{"compound": "SrCaFeNbO6", "space_group": "Cc, monoclinic", "method": "DFT-r2SCAN", "modulus of rigidity (G) [GPa]": 82, "tensile modulus [GPa]": 208}
{"compound": "Mn7SiO12", "space_group": "I4_1/acd, tetragonal", "method": "r2SCAN+U", "modulus of rigidity (G) [GPa]": 66, "tensile modulus [GPa]": 178}
{"compound": "CrTiMoO6", "space_group": "P4_2nm, tetragonal", "method": "r2SCAN+U", "modulus of rigidity (G) [GPa]": 116, "tensile modulus [GPa]": 299}
{"compound": "ThMg2CrC2N2", "space_group": "P63/mmc", "method": "DFT-PBEsol", "modulus of rigidity (G) [GPa]": 66, "tensile modulus [GPa]": 169}